First-principles data

LaScGa2 (space group Fm-3m) by PET-OMAD-S (machine-learned potential) -> lowest optical-branch frequency at the BZ center (negative for an imaginary mode) 141.4 cm-1